formula; symmetry; case; method; remark; result
Zr in place of one Cu atom in the top plane of the Cu(100) surface; -; -; BEEF-vdW on rescaled rev-vdW-DF2 geometries; the same calculation in rev-vdW-DF2 missed its lab check on pure metals; "formation energy of substitutional Zr on the Cu site (referenced to the elemental solids) 0.53 eV; segregation energy relative to the equivalent site 5.4 Å below the surface (negative if this site is favored) 0.22 eV"
cubic SrTiO3 (Pm-3m) with H on 1.23% of the O sites (6.2×10²⁰ cm⁻³); -; periodic array of neutral dopants, at the undoped r2SCAN lattice, no spin-orbit coupling; LAK on r2SCAN geometries; not checked against measurements; electron–dopant scattering potential (rms matrix element × cell volume) for states 0.54 Å⁻¹ apart and 0.04 eV from the band edge 5 eV Å³
SiC; P63mc; Nb on Si's site at the C core of the Frank partial of vacancy type, 4H polytype, Burgers vector 1/4[0001], line along ⟨11-20⟩, fault plane (0001), lowest core structure found, one defect per 12.3 Å of line; DFT (r2SCAN); -; "shortest interatomic distance to Nb at the core in charge state 0 2.03 Å; Löwdin Q(Nb), core site, charge state 0 1.02 e; Hirshfeld magnetic moment of Nb at the dislocation core in charge state 0 0.64 Bohr magnetons; distance of the lowest-energy site from the dislocation core centre, charge state 0 2.3 Å; ΔV/V (Voronoi) of its most favorable site in the clean core (q = 0) 10.4 %"
alpha-Al2O3; -; Rh_i, charge +2, spin 1/2, about Ci symmetry, nucleus: Al with 6 O at 1.81 to 2.08 Å, 2.86 Å from the atom with the most spin, mean of 2 alike; r2SCAN on HSE06 geometries; the isotropic part lacks core polarization; "²⁷Al Fermi contact coupling A_iso -1.63 MHz; ²⁷Al dipolar hyperfine coupling b (A_∥ = a_iso + 2b) 0.63 MHz"
NbAl3; I4/mmm; dissolved Mg, rich limits set by the pure elements or spontaneous vacancies, ignoring other compounds; DFT (r2SCAN); this method missed its lab check; "equilibrium activation energy Q for diffusion via Al vacancies in the Nb-rich limit, measured from its lowest-energy site 3.00 eV; equilibrium activation energy for diffusion by the Al vacancy mechanism, relative to its most stable site (Al-rich limit) 3.64 eV"
Y at the Σ9 symmetric tilt boundary with GB plane (114) and tilt axis [1-10] in bcc Mo; -; solute swapped for a Mo atom 1.5 Å from the plane of the boundary, one per 0.84 nm² of boundary area; DFT (r2SCAN); this method missed its lab check; solute binding energy relative to a substitutional site in bulk Mo, negative if bound -1.39 eV
perovskite BaTiO3 with 4 Ca for Ba and 4 Hf for Ti in 8 formula units; -; one quasi-random cell, stress-free, space group P1, pseudocubic axes a ≤ b ≤ c; PBEsol on r2SCAN+rVV10 geometries; not checked against measurements; "average Born effective charge of Ba along the a axis 2.70 e; bb component of the Born effective charge tensor averaged over Ba sites 2.72 e; ⟨Z*_cc⟩ of Ba 2.84 e; average Born effective charge of Ca along the a axis 2.57 e; bb component of the Born effective charge tensor averaged over Ca sites 2.59 e; ⟨Z*_cc⟩ of Ca 2.49 e"
dimerized Ge(100)-(2×1) with one terminal Ge-H bond per dimer atom; -; etch step (*Ge)2(*GeH)GeH + HF(g) + H2O(g) → (*Ge)2GeHF + *GeH2 + H2O(g) (HF breaking the Ge-Ge dimer bond, with H2O as the proton's relay), 1.28 nm² surface cell; RPBE//r2SCAN+rVV10; not checked against measurements; simultaneous adsorption energy of both reactant molecules (below zero when bound) -0.01 eV
interstitial O near the interface of amorphous La2O3 on amorphous SiO2; -; 4.4 Å into the amorphous La2O3 from interface 1, bonded to 2 La + 1 Si at charge +2, bonded to 2 La + 1 Si at charge -2; hybrid DFT (HSE06); "one site in one model; the defect moves or rebonds away from this site; its depth differs with its charge; this method missed its lab check; includes rebonding"; ΔQ (+2/0) 21.4 amu^½ Å
wurtzite GaN; P63mc; interstitial Mo, charge +1, spin 1/2, about C3v symmetry, nucleus: Mo with 6 N at 2.25 to 2.36 Å and 6 Ga at 2.30 to 2.69 Å, part of the defect and with the most spin; DD-PBE0 on HSE06 geometries; -; atomic spin population (Voronoi partitioning) 0.766 electrons
interstitial O near the interface of amorphous Al2O3 on amorphous InGaZn4O7; -; 4.3 Å into the amorphous InGaZn4O7 from interface 1, bonded to 1 Ga + 1 In + 2 Zn at charge 0, bonded to 2 Al + 1 In + 1 Zn at charge -2, Fermi level at the VBM of amorphous InGaZn4O7, against O2 molecules; DFT (r2SCAN); "one site in one model; the defect moves or rebonds away from this site; not checked against measurements"; ΔH_f (q = 0) 0.81 eV
Mg_Hf in the TiN(001)/m-HfO2(010)/TiN(001) stack with 7.5 excess O per nm²; -; in monoclinic HfO2, 3.1 Å from the outermost electrode layer at interface 1, site with 7 O nearest neighbours, areal density 9.4×10¹³ cm⁻²; hybrid DFT (HSE06); "one site in one model; includes a wider rearrangement of the stack; only its sign was checked against measurements"; change in n-type Schottky barrier height, ΔSBH_n (positive with rising EWF) 0.31 eV
activated complex in the gas-phase protolytic reaction between SiCl2(NH2)2 and NH3 that yields SiCl(NH2)3 and HCl; -; singlet PES; ωB97X-D3(BJ); -; "length of the forming H–Cl bond 1.55 Å; Mayer bond order of the incipient H···Cl bond 0.58"
a-InGaZnO (In:Ga:Zn = 3:2:1); -; "Ga atom (with a share of the trapped electrons; neighbours O at 1.88, 1.90 and 1.91 Å; nearest metal In at 2.68 Å; 1.76 Å from the defect) at an O vacancy (charge 0; the missing O was bonded to 1 In, 2 Ga and 1 Zn; nearest metals Ga at 1.8 Å, In at 1.8 Å, Zn at 2.5 Å, Ga at 2.5 Å and Ga at 3.5 Å)"; DFT (r2SCAN); "not checked against measurements; a learned potential made the glass; with the core hole its sign may differ"; "initial-state Ga 1s core-level shift (CLS) from the mean Ga binding energy in the defect-free film 0.33 eV; initial-state Ga 1s core-level binding energy shift relative to the same atom in the defect-free structure 0.17 eV"
hexagonal La2O3; -; C_O, N↑ − N↓ equivalent to 1 μB at q = -1 and 0 μB at q = -2; HISS; -; "ΔQ (-1/-2) 2.19 amu^½ Å; largest atomic displacement between the -1 and -2 charge states 0.06 Å"
cubic O3Y2; -; Co_Y, Y site type: 6 × O at mean 2.28 Å, spin polarization 5 μB at q = +3 and 6 μB at q = +2; HISS; "the same atoms are lower as another defect; may be a broken-symmetry spin state; the spin is unsure; a lower electronic state was found; such values missed their lab check"; emission FWHM at 0 K for electron capture in charge state +3 0.57 eV
GaN (P63mc) with Sb on 1.39% of the N sites (6.1×10²⁰ cm⁻³); -; periodic array of neutral dopants, at the undoped r2SCAN lattice, site symmetry 3m; DFT (r2SCAN); not checked against measurements; "mean nearest-neighbour distance of antimony 2.370 Å; minimum nearest-neighbor bond length d_min of Sb 2.368 Å; length of the longest bond between antimony and its nearest neighbours 2.377 Å; displacement of the Sb atom from its ideal lattice site 0.06 Å; ⟨d_NN⟩ of the replaced atom in the pure host 1.948 Å"
transfer of one N(CH3)2 ligand from adsorbed Al(N(CH3)2)2 to the Al/Ru-terminated RuAl(110) surface to leave adsorbed Al(N(CH3)2); -; -; RPBE//rev-vdW-DF2; this method puts whole depositions too far uphill; Δ_rE for separately adsorbed species -0.16 eV
isolated slab with 6 metal-atom layers built from bulk P42/nmc Hf0.5Zr0.5O2 in the (101) orientation; -; Miller indices for a 3.6 × 3.6 × 5.2 Å cell, alternating Hf and Zr planes, unpassivated, 2 Sm_Hf + 1 V_O per 45 Å² cell, dopants in the subsurface cation layer; r2SCAN+rVV10; not checked against measurements; "average change in bond vectors upon doping, cation layer 1 counted from the surface near the dopants 0.52 Å; average change in bond vectors upon doping, cation layer 2 counted from the surface near the dopants 0.36 Å; average change in bond vectors upon doping, cation layer 3 counted from the surface near the dopants 0.14 Å; average change in bond vectors upon doping, cation layer 4 counted from the surface near the dopants 0.07 Å; average change in bond vectors upon doping, cation layer 5 counted from the surface near the dopants 0.04 Å; average change in bond vectors upon doping, cation layer 6 counted from the surface near the dopants 0.04 Å"
TiI4 on the Si-terminated (111) facet of TiSi2 (C54 structure) after preadsorption of 3.7 N(CH3)2 per nm²; -; surface cell area 1.36 nm²; rev-vdW-DF2; -; longest Ti–I bond in the adsorbed species 2.60 Å
single Pd adatom on α-cristobalite SiO2(101) with 2.4 OSiMe3 and 2.4 OH per nm²; -; without surface reaction; r2SCAN+rVV10; "this method missed its lab check; may include a change of the surface itself; an atom lies within the surface; rests on an intact structure that is metastable against reacting with the surface"; E_b = E_slab + E_atom − E_slab+atom 1.89 eV
single Si vacancy in the near-interface region of Si3N4 on (111)-oriented Si; -; 3.7 Å into Si from interface 1, 4-fold Si-coordinated site; DFT (r2SCAN); "one site in one model; shallow levels aren't counted; the defect moves or rebonds away from this site"; "preferred charge state for a Fermi level at the Si valence-band edge 0.00 e; equilibrium defect charge for the Fermi level at E_C of Si -1 e"
bare β-Ga2O3(010); -; "N atom (bonded to 2 C and Hf, and to Ga of the surface; N-C 1.49 to 1.50 Å, N-Hf 2.20 Å, N-surface Ga 2.02 Å) of intact adsorbed HfCp(NMe2)3, coverage 0.73 per nm²"; PBEsol ΔSCF on r2SCAN+rVV10 geometries; "its lab check passed, but had no case like this; the surface is metastable, as it has a lower form; partly dissociated, with a bond stretched by over 18%; a bond of the surface opens"; N 1s binding energy (referenced to the vacuum level of the adsorbate-free surface, calibrated to one measured line) 404.92 eV
hexagonal B2Nb; P6/mmm; vacancy-assisted magnesium migration, replacing niobium, with a niobium-site vacancy as its partner; optB86b-vdW on r2SCAN geometries; "not checked against measurements; activation energies built on it missed their lab check"; "migration energy in the (001) plane 6.19 eV; upper limit on the migration energy for diffusion in all three dimensions 8.53 eV; highest saddle-point energy for solute jumps, relative to the most stable solute–vacancy pair 2.76 eV"
diffusion of the O interstitial or interstitialcy along the (10-13) twin boundary in WC-type TaN; -; -; DFT (r2SCAN); not checked against measurements; segregation energy of the defect from the TaN lattice interior (negative = trapped at the boundary) -3.28 eV
amorphous InGaZnO4 with 6.9 OH groups/nm²; -; "C atom (in C8H18N2W; bonded to N and 3 C; one of 2 alike) of the adsorbed product of the step O-H* + O-W(NtBu)2(NMe2)* → (O)2W(NtBu)2* + HNMe2 (earlier: W(NtBu)2(NMe2)2 binds at O-H and loses NMe2 as HNMe2), adsorbed at an areal density of 0.86/nm²"; r2SCAN+rVV10; "one small patch, and a learned potential made the glass; the surface is metastable, as it has a lower form; the product may have lower forms"; "d_C-N 1.44 Å; bond distance R(C–C) 1.53 Å; height above the topmost non-hydrogen atom of the adsorbate-free surface 2.2 Å"
H-occupied O vacancy in amorphous Sn-Zn oxide with Sn:Zn = 2:1; -; -; DFT (r2SCAN); "a learned potential made the glass; not checked against measurements; the RPA puts such levels lower in energy; some of its traps are shallow in r2SCAN, and may ionise in a larger cell; at some sites another trap is over 1 eV lower"; "standard deviation of the (+1/-1) charge transition level over sites 0.31 eV; standard deviation over sites of the transition level ε(+1/-1), including any exothermic hop at each charge 0.35 eV"
*CH2CHCH2 → *CH2CHCH + *H over Ir(100); -; -; r2SCAN+rVV10//rev-vdW-DF2; the same calculation in rev-vdW-DF2 missed its lab check; reaction barrier measured from the adsorbed reactant 0.23 eV
hydroxylated (001) face of monoclinic-phase HfO2 with bridge-bonded OH at an areal density of 7.6 nm⁻²; -; "band of the bend of OH bonded to two Hf (the highest in wavenumber of 3 such; 4 modes per cell), cell area 1.1 nm²"; DFT (PBEsol); not checked against measurements; integrated IR absorption intensity per cell, polarised along the surface normal 2.7 km/mol
Cl/Pd(100) with 9.9 Cl atoms nm⁻² adsorbed on the originally clean surface; -; removal of one surface atom as PdCl2(g), 1.21 nm² surface cell; rev-vdW-DF2//r2SCAN+rVV10; "not checked against measurements; an upper bound; its electronic state is in doubt; r2SCAN+rVV10's magnetism here may be an artefact"; lowest-energy removal cost among the sites examined, any ligands taken off the surface 2.40 eV
Si2CN4; Aea2; Sb on C's site; DFT (r2SCAN); -; "shortest Sb–N separation, defect charge -2 1.97 Å; distance of the Sb atom from the lattice site, charge -2 1.25 Å; shortest Sb–N separation, defect charge -3 1.94 Å; distance of the Sb atom from the lattice site, charge -3 0.99 Å"
F on N's site with added H near the interface of SiO2 on the polar faces of GaN; -; SiO2/GaN interface 1, gallium-polar (0001) orientation of the GaN, 3.2 Å into the GaN; HISS; "one site in one model; its depth differs with its charge; not checked against measurements"; "energy gain on capture of a free H atom (positive if bound) without change of the charge state +2 0.05 eV; energy gain on capture of a free H atom (positive if bound) without change of the charge state +1 2.84 eV"